Relaxed structures from a DFT study of these cases, among others:
- the reaction HCl(g) → HCl(surface, split or whole) on a rearranged form of amorphous SiO2 with free OH, after adsorbing 0.7 HCl per nm²
- the removal of one surface atom as H2O(g) on a rearranged form of amorphous SiO2 with free OH, after adsorbing 0.7 HCl per nm²
- a rearranged form of amorphous SiO2 with free OH, after adsorbing 1.4 HCl per nm²
- the reaction HCl(g) → HCl(surface, split or whole) on a rearranged form of amorphous SiO2 with free OH, after adsorbing 2.8 HCl per nm²
- the removal of one surface atom as H2O(g) on a rearranged form of amorphous SiO2 with free OH, after adsorbing 2.8 HCl per nm²
- the reaction HCl(g) → HCl(surface, split or whole) on a rearranged form of amorphous SiO2 with free OH, after adsorbing 4.1 HCl per nm²
- the removal of one surface atom as SiCl4(g) on a rearranged form of amorphous SiO2 with free OH, after adsorbing 4.1 HCl per nm²
- the removal of one surface atom as H2O(g) on a rearranged form of amorphous SiO2 with free OH, after adsorbing 4.1 HCl per nm²

They can include metastable forms and reference structures, such as a clean host or a free molecule. Learned potentials proposed many of the starting structures, and made any amorphous part.

The starting surface (H8O58Si29), relaxed in r2SCAN+rVV10 with the first 34 atoms held:
95
Lattice="12.0481 0 0 -0.1842 12.0409 0 0 0 30" pbc="T T F"
H 6.495 8.504 2
H 1.397 2.37 2.221
H 5.891 4.253 2.189
H 11.44 11.547 2.236
O 0.269 11.591 2.618
O 0.771 2.226 2.933
O 8.161 3.645 3.092
H 10.633 4.226 3.212
Si 6.606 3.958 3.436
Si 6.571 8.685 3.449
Si 0.771 0.764 3.654
O 7.192 10.182 3.744
H 2.94 4.14 3.884
Si 9.444 3.98 4.027
O 5.941 2.668 4.147
O 7.549 7.546 4.092
O 5.076 8.57 4.086
O 2.237 0.405 4.21
O 6.488 5.182 4.481
O 9.145 0.083 4.704
O 11.695 0.874 4.784
O 9.067 5.368 4.81
O 3.884 10.753 4.875
O 9.703 2.679 4.951
Si 7.654 6.183 4.968
Si 7.948 10.878 5
Si 3.326 0.06 5.347
Si 10.2 1.178 5.301
Si 4.285 9.267 5.312
O 8.806 9.659 5.647
O 2.968 8.441 5.835
O 6.863 11.426 6.101
O 5.329 9.28 6.562
O 2.308 11.819 6.685
Si 2.905 4.312 5.335
O 2.855 5.9 5.524
Si 5.288 2.574 5.635
O 4.452 1.187 5.662
O 4.297 3.789 5.94
O 1.753 3.537 6.182
O 7.401 6.509 6.516
Si 2.831 7.043 6.644
O 6.407 2.839 6.775
O 10.284 1.072 6.92
Si 9.365 9.645 7.16
O 10.949 9.941 7.22
O 9.028 3.332 7.293
O 1.448 6.813 7.461
O 11.707 3.129 7.583
O 4.176 7.032 7.574
Si 1.26 3.222 7.701
O 9.084 8.187 7.743
Si 7.247 11.666 7.681
Si 10.293 2.43 7.819
Si 7.606 2.731 7.824
Si 7.865 7.151 7.914
Si 5.096 8.348 7.901
O 7.804 1.142 8.011
O 8.522 10.738 8.005
Si 2.01 0.2 8.178
O 1.923 1.835 8.26
O 6.531 7.882 8.506
O 0.344 11.666 8.535
Si 11.717 10.195 8.622
O 1.55 4.495 8.687
Si 0.933 6.008 8.786
O 8.564 6.043 8.844
O 6.093 11.344 8.782
O 11.349 5.921 8.921
O 0.845 9.115 8.911
O 4.232 9.232 8.917
O 2.849 11.537 9.235
O 7.545 3.38 9.313
O 10.007 2.275 9.411
Si 9.923 5.998 9.741
O 10.613 9.926 9.792
O 1.542 6.863 10.045
Si 3.559 10.254 9.956
Si 8.914 3.2 10.221
Si 1.288 8.447 10.342
Si 5.964 11.752 10.354
O 9.651 4.612 10.578
O 9.974 7.356 10.62
O 5.972 1.309 10.738
O 2.55 9.334 10.842
O 4.732 10.859 10.905
Si 10.567 8.826 11.016
O 7.36 11.689 11.265
O 0.085 8.594 11.416
O 8.441 2.337 11.508
Si 7.283 1.24 11.767
H 9.074 10.144 12.003
O 9.697 9.44 12.216
O 6.973 1.366 13.341
H 6.355 0.749 13.735

The starting surface (H8O58Si29), relaxed in r2SCAN+rVV10 with the first 34 atoms held:
95
Lattice="12.0481 0 0 -0.1842 12.0409 0 0 0 30" pbc="T T F"
H 6.495 8.504 2
H 1.397 2.37 2.221
H 5.891 4.253 2.189
H 11.44 11.547 2.236
O 0.269 11.591 2.618
O 0.771 2.226 2.933
O 8.161 3.645 3.092
H 10.633 4.226 3.212
Si 6.606 3.958 3.436
Si 6.571 8.685 3.449
Si 0.771 0.764 3.654
O 7.192 10.182 3.744
H 2.94 4.14 3.884
Si 9.444 3.98 4.027
O 5.941 2.668 4.147
O 7.549 7.546 4.092
O 5.076 8.57 4.086
O 2.237 0.405 4.21
O 6.488 5.182 4.481
O 9.145 0.083 4.704
O 11.695 0.874 4.784
O 9.067 5.368 4.81
O 3.884 10.753 4.875
O 9.703 2.679 4.951
Si 7.654 6.183 4.968
Si 7.948 10.878 5
Si 3.326 0.06 5.347
Si 10.2 1.178 5.301
Si 4.285 9.267 5.312
O 8.806 9.659 5.647
O 2.968 8.441 5.835
O 6.863 11.426 6.101
O 5.329 9.28 6.562
O 2.308 11.819 6.685
Si 2.985 4.294 5.356
O 3.074 5.886 5.523
Si 5.343 2.502 5.634
O 4.483 1.142 5.65
O 4.342 3.699 6.007
O 1.754 3.638 6.206
O 6.602 2.624 6.64
O 7.387 6.405 6.551
Si 2.863 7.04 6.605
O 10.455 1.071 6.87
O 1.408 6.794 7.277
Si 9.113 9.525 7.275
O 9.17 3.239 7.547
O 4.099 7.122 7.666
O 10.53 10.161 7.719
Si 7.068 11.618 7.684
Si 7.734 2.515 7.762
Si 1.374 3.321 7.763
O 9.014 7.994 7.782
O 8.115 0.933 7.891
Si 10.461 2.294 7.922
O 11.813 3.156 7.868
Si 7.737 7.008 8.01
Si 5.049 8.421 7.956
O 7.958 10.336 8.084
Si 2.028 0.291 8.162
O 2.093 1.931 8.231
O 6.456 7.874 8.527
O 0.311 11.91 8.494
O 5.787 11.914 8.642
O 1.783 4.625 8.678
Si 1.205 6.164 8.764
O 4.312 9.385 9.013
Si 11.334 10.757 9.005
O 8.067 5.894 9.138
O 7.203 2.989 9.185
O 10.23 1.592 9.339
O 11.738 6.11 9.346
O 2.821 11.633 9.255
O 0.218 9.556 9.564
O 1.938 7.306 9.686
Si 3.603 10.431 10.026
O 10.241 11.323 10.126
Si 9.319 0.519 10.21
Si 6.254 0.074 10.277
O 7.685 11.702 10.326
Si 1.194 8.575 10.42
Si 7.518 2.653 10.744
Si 8.246 5.689 10.759
Si 11.4 6.344 10.945
O 2.465 9.555 10.869
O 4.849 11.165 10.865
O 6.244 1.575 10.973
O 9.79 6.136 11.101
O 8.806 1.748 11.22
O 7.836 4.17 11.278
H 7.207 7.568 11.39
O 0.08 7.778 11.363
O 7.222 6.628 11.582
O 0.102 5.25 11.876
H 11.731 4.394 11.986

The surface at one coverage (ClH9O58Si29), relaxed in r2SCAN+rVV10 with the first 34 atoms held:
97
Lattice="12.0481 0 0 -0.1842 12.0409 0 0 0 30" pbc="T T F"
H 6.495 8.504 2
H 1.397 2.37 2.221
H 5.891 4.253 2.189
H 11.44 11.547 2.236
O 0.269 11.591 2.618
O 0.771 2.226 2.933
O 8.161 3.645 3.092
H 10.633 4.226 3.212
Si 6.606 3.958 3.436
Si 6.571 8.685 3.449
Si 0.771 0.764 3.654
O 7.192 10.182 3.744
H 2.94 4.14 3.884
Si 9.444 3.98 4.027
O 5.941 2.668 4.147
O 7.549 7.546 4.092
O 5.076 8.57 4.086
O 2.237 0.405 4.21
O 6.488 5.182 4.481
O 9.145 0.083 4.704
O 11.695 0.874 4.784
O 9.067 5.368 4.81
O 3.884 10.753 4.875
O 9.703 2.679 4.951
Si 7.654 6.183 4.968
Si 7.948 10.878 5
Si 3.326 0.06 5.347
Si 10.2 1.178 5.301
Si 4.285 9.267 5.312
O 8.806 9.659 5.647
O 2.968 8.441 5.835
O 6.863 11.426 6.101
O 5.329 9.28 6.562
O 2.308 11.819 6.685
Si 2.828 4.259 5.372
Si 5.301 2.567 5.644
O 2.843 5.856 5.55
O 4.489 1.157 5.667
O 4.214 3.7 5.979
O 1.62 3.547 6.251
O 7.404 6.578 6.498
Si 2.838 7.034 6.635
O 6.49 2.922 6.705
O 10.278 0.969 6.892
Si 9.434 9.722 7.136
O 11.037 9.912 7.19
O 1.464 6.824 7.467
O 4.186 7.033 7.561
O 9.083 3.109 7.655
Si 7.263 11.628 7.668
Si 1.219 3.176 7.81
O 9.032 8.323 7.8
Si 7.526 2.717 7.928
Si 7.864 7.226 7.889
Si 5.085 8.357 7.901
O 8.71 10.944 7.906
O 11.69 2.851 8.012
O 7.455 1.118 8.128
Si 10.276 2.069 8.077
Si 2.086 0.216 8.197
O 2.052 1.849 8.286
O 6.508 7.865 8.536
O 0.408 11.694 8.537
Si 11.801 10.212 8.592
O 1.527 4.503 8.722
O 6.276 10.889 8.703
Si 0.973 6.039 8.806
O 8.595 6.103 8.765
O 11.387 5.98 8.918
O 0.949 9.162 8.903
O 4.231 9.203 8.956
O 2.948 11.573 9.242
O 7.231 3.525 9.306
O 9.9 1.343 9.475
Si 9.943 6.045 9.679
O 10.685 9.941 9.751
O 1.613 6.912 10.042
Si 3.676 10.317 9.986
Si 1.388 8.507 10.341
Si 6.496 10.899 10.324
O 9.592 4.644 10.442
H 6.895 8.715 10.541
Si 8.153 3.862 10.631
O 9.984 7.401 10.578
O 7.687 0.062 10.697
Si 9.03 1.012 10.841
O 4.94 10.899 10.849
O 2.626 9.421 10.875
O 7.251 9.551 10.865
Si 10.639 8.843 10.973
O 8.495 2.46 11.348
O 0.15 8.632 11.387
Cl 6.987 5.016 11.821
O 10.016 0.372 11.927
H 8.825 9.432 12.033
H 9.842 11.458 12.089
O 9.784 9.504 12.177

The surface at one coverage (ClH9O58Si29), relaxed in r2SCAN+rVV10 with the first 34 atoms held:
97
Lattice="12.0481 0 0 -0.1842 12.0409 0 0 0 30" pbc="T T F"
H 6.495 8.504 2
H 1.397 2.37 2.221
H 5.891 4.253 2.189
H 11.44 11.547 2.236
O 0.269 11.591 2.618
O 0.771 2.226 2.933
O 8.161 3.645 3.092
H 10.633 4.226 3.212
Si 6.606 3.958 3.436
Si 6.571 8.685 3.449
Si 0.771 0.764 3.654
O 7.192 10.182 3.744
H 2.94 4.14 3.884
Si 9.444 3.98 4.027
O 5.941 2.668 4.147
O 7.549 7.546 4.092
O 5.076 8.57 4.086
O 2.237 0.405 4.21
O 6.488 5.182 4.481
O 9.145 0.083 4.704
O 11.695 0.874 4.784
O 9.067 5.368 4.81
O 3.884 10.753 4.875
O 9.703 2.679 4.951
Si 7.654 6.183 4.968
Si 7.948 10.878 5
Si 3.326 0.06 5.347
Si 10.2 1.178 5.301
Si 4.285 9.267 5.312
O 8.806 9.659 5.647
O 2.968 8.441 5.835
O 6.863 11.426 6.101
O 5.329 9.28 6.562
O 2.308 11.819 6.685
Si 2.835 4.23 5.357
O 4.434 1.183 5.647
Si 5.253 2.561 5.588
O 2.659 5.814 5.588
O 4.265 3.773 5.958
O 1.719 3.346 6.177
O 7.501 6.503 6.531
O 6.51 2.703 6.56
Si 3.032 6.999 6.601
O 10.05 0.995 6.915
O 4.55 6.88 7.189
Si 9.415 9.654 7.158
O 10.966 10.129 7.302
Si 1.296 3 7.725
O 9.274 8.139 7.696
Si 7.147 11.529 7.718
O 11.846 2.444 7.811
O 1.979 6.921 7.806
Si 5.219 8.24 7.814
Si 7.969 7.203 7.896
Si 6.994 2.503 8.049
O 8.455 10.627 8.044
O 7.605 1.011 8.176
Si 2.425 0.14 8.258
Si 10.737 1.383 8.34
O 2.151 1.759 8.36
O 6.696 8.056 8.418
O 8.163 3.535 8.466
O 1.377 4.407 8.546
Si 11.653 10.614 8.717
O 1.163 11.056 8.749
O 5.924 11.06 8.66
Si 1.334 5.981 8.945
O 8.316 6.154 9.039
O 4.238 8.702 9.004
O 5.769 2.691 9.101
O 3.563 11.973 9.143
O 10.952 12.035 9.076
O 11.913 6.654 9.167
O 10.001 2.144 9.562
O 11.397 9.339 9.705
Si 8.868 3.22 9.909
Si 4.946 11.553 9.864
Si 11.417 7.794 10.237
O 2.151 6.138 10.342
Si 8.913 6.081 10.532
O 9.474 4.55 10.616
Si 4.337 8.807 10.631
Si 6.118 2.285 10.65
O 9.972 7.282 10.747
O 5.74 0.717 10.758
O 7.71 2.576 10.868
O 4.74 10.347 10.915
H 6.254 7.634 11.223
O 5.297 7.716 11.307
O 2.874 8.526 11.256
Si 1.94 7.244 11.523
O 0.402 7.743 11.489
O 7.759 6.357 11.642
O 5.367 3.215 11.732
H 4.41 3.234 11.779
H 7.183 5.636 11.914
Cl 2.355 6.392 13.304

The surface at one coverage (Cl2H10O58Si29), relaxed in r2SCAN+rVV10 with the first 34 atoms held:
99
Lattice="12.0481 0 0 -0.1842 12.0409 0 0 0 30" pbc="T T F"
H 6.495 8.504 2
H 1.397 2.37 2.221
H 5.891 4.253 2.189
H 11.44 11.547 2.236
O 0.269 11.591 2.618
O 0.771 2.226 2.933
O 8.161 3.645 3.092
H 10.633 4.226 3.212
Si 6.606 3.958 3.436
Si 6.571 8.685 3.449
Si 0.771 0.764 3.654
O 7.192 10.182 3.744
H 2.94 4.14 3.884
Si 9.444 3.98 4.027
O 5.941 2.668 4.147
O 7.549 7.546 4.092
O 5.076 8.57 4.086
O 2.237 0.405 4.21
O 6.488 5.182 4.481
O 9.145 0.083 4.704
O 11.695 0.874 4.784
O 9.067 5.368 4.81
O 3.884 10.753 4.875
O 9.703 2.679 4.951
Si 7.654 6.183 4.968
Si 7.948 10.878 5
Si 3.326 0.06 5.347
Si 10.2 1.178 5.301
Si 4.285 9.267 5.312
O 8.806 9.659 5.647
O 2.968 8.441 5.835
O 6.863 11.426 6.101
O 5.329 9.28 6.562
O 2.308 11.819 6.685
Si 2.997 4.299 5.34
O 2.975 5.89 5.511
O 4.448 1.173 5.649
Si 5.322 2.522 5.622
O 4.377 3.765 5.984
O 1.826 3.534 6.161
O 7.406 6.467 6.53
O 6.573 2.613 6.614
Si 2.879 7.034 6.623
O 10.247 1.079 6.924
Si 9.315 9.609 7.18
O 10.892 9.903 7.285
O 11.685 3.186 7.392
O 1.479 6.793 7.393
Si 1.236 3.221 7.64
O 9.017 3.315 7.614
O 4.193 7.043 7.589
O 9.071 8.133 7.749
Si 7.201 11.655 7.701
Si 10.359 2.411 7.852
Si 7.551 2.659 7.873
Si 7.852 7.103 7.937
Si 5.104 8.364 7.918
O 8.447 10.675 8.041
Si 1.955 0.188 8.161
O 7.835 1.099 8.18
O 1.829 1.821 8.232
O 6.531 7.853 8.518
O 0.283 11.653 8.508
O 1.503 4.475 8.655
Si 0.946 6.011 8.713
Si 11.695 10.175 8.661
O 5.96 11.369 8.685
O 11.357 6.004 8.757
O 8.539 5.983 8.899
O 0.824 9.093 8.921
O 4.257 9.235 8.954
O 6.846 3.437 9.11
O 2.745 11.475 9.209
O 10.479 2.131 9.444
H 7.302 4.226 9.432
Si 9.998 5.987 9.666
H 5.521 2.285 9.848
O 5.016 1.459 9.857
O 10.637 9.943 9.9
O 1.565 6.83 9.986
Si 3.536 10.266 9.959
Si 5.798 0.073 10.118
Si 1.319 8.406 10.329
O 9.956 4.581 10.481
O 10.017 7.321 10.574
Si 10.159 3.004 10.782
O 2.568 9.297 10.842
H 9.697 11.586 10.778
O 4.644 11.036 10.855
O 7.139 0.324 10.976
Si 10.613 8.752 11.069
O 8.797 2.384 11.406
O 0.136 8.513 11.424
O 9.467 11.91 11.661
Si 8.379 0.867 11.838
Cl 11.719 2.798 12.049
O 9.725 9.229 12.305
H 9.612 10.185 12.422
Cl 7.911 0.871 13.8

The surface at one coverage (Cl2H10O58Si29), relaxed in r2SCAN+rVV10 with the first 34 atoms held:
99
Lattice="12.0481 0 0 -0.1842 12.0409 0 0 0 30" pbc="T T F"
H 6.495 8.504 2
H 1.397 2.37 2.221
H 5.891 4.253 2.189
H 11.44 11.547 2.236
O 0.269 11.591 2.618
O 0.771 2.226 2.933
O 8.161 3.645 3.092
H 10.633 4.226 3.212
Si 6.606 3.958 3.436
Si 6.571 8.685 3.449
Si 0.771 0.764 3.654
O 7.192 10.182 3.744
H 2.94 4.14 3.884
Si 9.444 3.98 4.027
O 5.941 2.668 4.147
O 7.549 7.546 4.092
O 5.076 8.57 4.086
O 2.237 0.405 4.21
O 6.488 5.182 4.481
O 9.145 0.083 4.704
O 11.695 0.874 4.784
O 9.067 5.368 4.81
O 3.884 10.753 4.875
O 9.703 2.679 4.951
Si 7.654 6.183 4.968
Si 7.948 10.878 5
Si 3.326 0.06 5.347
Si 10.2 1.178 5.301
Si 4.285 9.267 5.312
O 8.806 9.659 5.647
O 2.968 8.441 5.835
O 6.863 11.426 6.101
O 5.329 9.28 6.562
O 2.308 11.819 6.685
Si 2.841 4.254 5.332
O 4.436 1.175 5.632
Si 5.252 2.552 5.596
O 2.689 5.834 5.58
O 1.637 3.412 6.043
O 4.241 3.748 5.967
O 7.46 6.456 6.528
O 6.469 2.639 6.615
Si 2.998 7.016 6.611
O 10.248 1.141 6.937
Si 9.243 9.628 7.234
O 4.489 6.895 7.257
O 11.491 3.366 7.533
O 10.72 10.219 7.517
Si 1.056 3.202 7.552
O 8.816 3.269 7.671
O 9.201 8.085 7.712
Si 7.01 11.557 7.718
O 1.887 6.96 7.769
Si 5.225 8.234 7.83
Si 7.382 2.546 7.905
Si 10.207 2.461 7.899
Si 7.951 7.083 7.918
O 1.433 1.735 8.121
O 8.14 10.464 8.104
Si 2.083 0.238 8.177
O 7.711 0.981 8.174
O 1.641 4.39 8.492
O 6.665 7.907 8.465
O 5.602 11.361 8.491
O 0.849 11.175 8.729
Si 1.454 5.932 8.939
O 8.392 5.952 8.959
O 4.298 8.794 9.025
Si 11.466 10.427 8.967
O 3.413 0.331 9.102
O 6.596 3.169 9.165
O -0.083 6.306 9.284
O 10.234 2.07 9.491
O 11.578 8.942 9.615
Si 4.666 11.927 9.705
H 10.614 0.178 9.836
O 10.568 11.277 9.998
O 2.359 6.218 10.261
Si 11.465 7.486 10.297
O 5.598 1.096 10.472
Si 8.901 5.834 10.491
Si 6.491 2.44 10.624
Si 4.272 9.129 10.603
O 9.517 4.35 10.696
Si 9.531 2.736 10.823
O 9.988 7.019 10.775
O 4.422 10.73 10.774
O 8.049 2.124 11.032
O 2.859 8.641 11.228
H 7.015 6.695 11.337
O 5.513 8.344 11.33
O 7.626 5.961 11.495
Si 2.066 7.251 11.486
O 0.467 7.51 11.55
O 5.787 3.396 11.704
H 6.227 4.239 11.873
H 5.672 8.587 12.246
Cl 10.684 2.202 12.389
Cl 2.705 6.44 13.222

The surface at one coverage (Cl4H12O58Si29), relaxed in r2SCAN+rVV10 with the first 34 atoms held:
103
Lattice="12.0481 0 0 -0.1842 12.0409 0 0 0 30" pbc="T T F"
H 6.495 8.504 2
H 1.397 2.37 2.221
H 5.891 4.253 2.189
H 11.44 11.547 2.236
O 0.269 11.591 2.618
O 0.771 2.226 2.933
O 8.161 3.645 3.092
H 10.633 4.226 3.212
Si 6.606 3.958 3.436
Si 6.571 8.685 3.449
Si 0.771 0.764 3.654
O 7.192 10.182 3.744
H 2.94 4.14 3.884
Si 9.444 3.98 4.027
O 5.941 2.668 4.147
O 7.549 7.546 4.092
O 5.076 8.57 4.086
O 2.237 0.405 4.21
O 6.488 5.182 4.481
O 9.145 0.083 4.704
O 11.695 0.874 4.784
O 9.067 5.368 4.81
O 3.884 10.753 4.875
O 9.703 2.679 4.951
Si 7.654 6.183 4.968
Si 7.948 10.878 5
Si 3.326 0.06 5.347
Si 10.2 1.178 5.301
Si 4.285 9.267 5.312
O 8.806 9.659 5.647
O 2.968 8.441 5.835
O 6.863 11.426 6.101
O 5.329 9.28 6.562
O 2.308 11.819 6.685
Si 2.938 4.293 5.346
O 2.894 5.879 5.543
Si 5.307 2.536 5.622
O 4.458 1.167 5.653
O 4.322 3.749 5.979
O 1.744 3.547 6.162
O 7.43 6.454 6.539
O 6.546 2.673 6.635
Si 2.861 7.045 6.636
O 10.245 1.044 6.915
Si 9.292 9.59 7.183
O 1.465 6.908 7.437
O 10.814 10.057 7.351
O 11.696 3.089 7.592
O 4.203 7.023 7.563
Si 1.253 3.25 7.687
O 9.001 3.246 7.671
O 9.107 8.105 7.733
Si 7.144 11.593 7.704
Si 10.331 2.313 7.925
Si 7.526 2.591 7.89
Si 5.103 8.345 7.912
Si 7.876 7.083 7.958
O 7.83 1.022 8.123
O 8.348 10.574 8.072
Si 2.031 0.26 8.159
O 1.996 1.9 8.244
O 6.543 7.862 8.497
O 0.338 11.819 8.451
O 1.517 4.56 8.633
O 11.302 5.96 8.673
Si 0.881 6.072 8.703
Si 11.544 10.479 8.736
O 5.92 11.342 8.728
O 8.558 5.999 8.949
O 4.207 9.199 8.936
O 6.822 3.194 9.21
O 0.44 9.252 9.176
O 2.803 11.526 9.216
O 10.325 1.887 9.489
Si 10.012 5.823 9.67
H 9.567 10.975 9.664
Si 3.49 10.237 9.946
O 10.464 10.728 9.929
O 1.355 6.926 10.01
O 10.03 4.361 10.355
Si 1.107 8.485 10.438
Si 5.959 11.591 10.364
O 6.141 1.125 10.706
Si 6.846 2.574 10.715
Si 9.903 2.809 10.765
O 10.175 6.962 10.798
O 2.434 9.342 10.796
O 4.625 10.863 10.917
O 7.306 10.962 11.014
O 8.388 2.44 11.197
H 7.256 10.001 11.211
O 0.105 8.491 11.707
H 10.256 11.124 11.806
Cl 5.839 3.809 11.937
Cl 7.079 8.001 11.927
Si 10.87 7.584 12.119
Cl 11.138 2.375 12.291
H 8.327 8.179 12.445
H 8.851 11.263 12.371
O 9.753 11.021 12.631
H 9.806 9.506 12.842
O 9.768 8.485 12.886
Cl 11.462 6.064 13.316

The surface at one coverage (Cl4H12O58Si29), relaxed in r2SCAN+rVV10 with the first 34 atoms held:
103
Lattice="12.0481 0 0 -0.1842 12.0409 0 0 0 30" pbc="T T F"
H 6.495 8.504 2
H 1.397 2.37 2.221
H 5.891 4.253 2.189
H 11.44 11.547 2.236
O 0.269 11.591 2.618
O 0.771 2.226 2.933
O 8.161 3.645 3.092
H 10.633 4.226 3.212
Si 6.606 3.958 3.436
Si 6.571 8.685 3.449
Si 0.771 0.764 3.654
O 7.192 10.182 3.744
H 2.94 4.14 3.884
Si 9.444 3.98 4.027
O 5.941 2.668 4.147
O 7.549 7.546 4.092
O 5.076 8.57 4.086
O 2.237 0.405 4.21
O 6.488 5.182 4.481
O 9.145 0.083 4.704
O 11.695 0.874 4.784
O 9.067 5.368 4.81
O 3.884 10.753 4.875
O 9.703 2.679 4.951
Si 7.654 6.183 4.968
Si 7.948 10.878 5
Si 3.326 0.06 5.347
Si 10.2 1.178 5.301
Si 4.285 9.267 5.312
O 8.806 9.659 5.647
O 2.968 8.441 5.835
O 6.863 11.426 6.101
O 5.329 9.28 6.562
O 2.308 11.819 6.685
Si 2.858 4.26 5.33
O 4.446 1.169 5.637
Si 5.277 2.544 5.617
O 2.706 5.838 5.587
O 1.629 3.443 6.019
O 4.253 3.739 5.972
O 7.492 6.424 6.548
Si 2.994 7.021 6.621
O 6.476 2.615 6.677
O 10.223 1.094 6.917
Si 9.231 9.617 7.225
O 4.488 6.896 7.26
Si 1.026 3.242 7.517
O 11.46 3.344 7.479
O 10.69 10.241 7.51
O 9.202 8.083 7.711
Si 6.971 11.536 7.719
O 8.837 3.196 7.794
O 1.875 6.982 7.771
Si 5.205 8.242 7.839
Si 10.239 2.383 7.918
Si 7.947 7.085 7.939
Si 7.389 2.503 7.988
Si 2.068 0.298 8.147
O 1.458 1.796 8.086
O 8.111 10.436 8.11
O 7.685 0.929 8.236
O 6.664 7.937 8.446
O 1.564 4.435 8.467
O 5.559 11.319 8.475
O 0.787 11.301 8.711
Si 1.406 5.967 8.941
Si 11.468 10.481 8.924
O 4.269 8.784 9.031
O 3.379 0.341 9.081
O 8.38 6.048 9.086
O 6.618 3.142 9.248
O 11.931 6.391 9.301
O 10.441 1.858 9.421
O 11.734 9.037 9.572
Si 4.599 11.871 9.681
O 10.501 11.306 9.921
H 7.981 10.053 10.01
O 2.317 6.188 10.265
Si 11.514 7.616 10.296
O 5.509 1.053 10.438
Si 10.411 0.719 10.561
Si 5.972 2.579 10.623
Si 8.845 6.226 10.638
Si 4.335 9.087 10.634
O 9.978 7.389 10.74
O 4.339 10.704 10.756
O 7.708 10.025 10.937
Cl 4.421 3.775 11.102
Cl 9.715 4.473 11.232
O 8.98 0.58 11.295
O 3.005 8.497 11.33
O 5.659 8.472 11.326
H 6.434 9.1 11.274
H 8.004 10.873 11.304
H 6.876 7.072 11.467
Si 2.08 7.191 11.527
H 8.425 1.341 11.553
O 7.603 6.44 11.621
O 0.504 7.587 11.551
O 7.1 2.547 11.802
Cl 11.89 1.185 11.872
H 7.496 3.393 12.047
Cl 2.566 6.264 13.246

The surface at one coverage (Cl6H14O58Si29), relaxed in r2SCAN+rVV10 with the first 34 atoms held:
107
Lattice="12.0481 0 0 -0.1842 12.0409 0 0 0 30" pbc="T T F"
H 6.495 8.504 2
H 1.397 2.37 2.221
H 5.891 4.253 2.189
H 11.44 11.547 2.236
O 0.269 11.591 2.618
O 0.771 2.226 2.933
O 8.161 3.645 3.092
H 10.633 4.226 3.212
Si 6.606 3.958 3.436
Si 6.571 8.685 3.449
Si 0.771 0.764 3.654
O 7.192 10.182 3.744
H 2.94 4.14 3.884
Si 9.444 3.98 4.027
O 5.941 2.668 4.147
O 7.549 7.546 4.092
O 5.076 8.57 4.086
O 2.237 0.405 4.21
O 6.488 5.182 4.481
O 9.145 0.083 4.704
O 11.695 0.874 4.784
O 9.067 5.368 4.81
O 3.884 10.753 4.875
O 9.703 2.679 4.951
Si 7.654 6.183 4.968
Si 7.948 10.878 5
Si 3.326 0.06 5.347
Si 10.2 1.178 5.301
Si 4.285 9.267 5.312
O 8.806 9.659 5.647
O 2.968 8.441 5.835
O 6.863 11.426 6.101
O 5.329 9.28 6.562
O 2.308 11.819 6.685
Si 2.925 4.265 5.346
O 4.447 1.169 5.64
Si 5.312 2.524 5.629
O 2.809 5.838 5.67
O 1.716 3.4 6.019
O 4.322 3.745 5.982
O 7.345 6.454 6.523
O 6.525 2.572 6.677
Si 2.857 7.07 6.689
O 10.27 1.096 6.922
Si 9.157 9.541 7.255
Si 1.193 3.198 7.547
O 11.62 3.256 7.532
O 4.198 7.076 7.624
O 10.643 10.055 7.616
O 8.909 3.209 7.745
O 1.567 6.968 7.661
O 9.042 8.009 7.731
Si 7.021 11.559 7.713
Si 10.309 2.39 7.919
Si 5.077 8.411 7.936
Si 7.468 2.489 7.973
Si 7.746 7.07 7.956
O 8.07 10.402 8.115
Si 2.071 0.231 8.166
O 7.799 0.927 8.226
O 1.772 1.824 8.183
O 1.753 4.432 8.429
O 5.571 11.473 8.404
O 6.497 7.952 8.516
O 0.561 11.489 8.585
Si 1.402 5.936 8.913
O 8.086 5.931 9.028
O 4.229 9.347 8.97
Si 11.366 10.555 8.976
O 6.687 3.104 9.231
O 3.086 11.833 9.17
Si 4.401 10.92 9.358
O 10.427 1.979 9.466
O -0.093 6.022 9.502
O 11.843 9.29 9.856
O 10.346 11.415 9.88
H 3.362 6.228 10.059
O 2.407 6.357 10.126
Si 10.464 0.819 10.585
Si 8.252 5.949 10.651
Si 6.487 3.447 10.789
H 2.305 7.971 10.913
O 9.807 5.704 11
Si 11.376 6.012 11.027
Cl 4.518 3.848 11.067
O 7.389 4.699 11.214
O 7.762 7.326 11.311
O 4.925 7.402 11.336
Si 0.355 8.85 11.312
O 1.966 8.796 11.312
Cl 4.953 11.021 11.305
O 9.094 0.817 11.442
H 6.795 7.451 11.364
H 4.618 8.316 11.396
O 11.756 1.204 11.485
O 6.88 2.191 11.724
O 11.722 7.437 11.7
H 11.896 3.975 11.903
O 0.111 4.901 11.928
H 0.022 0.549 12.117
H 4.493 6.95 12.076
Si 8.136 1.542 12.502
Cl 11.854 10.196 12.747
H 1.673 5.508 12.826
Cl 9.191 2.985 13.475
Cl 2.624 6.022 13.553
Cl 7.448 0.199 13.838
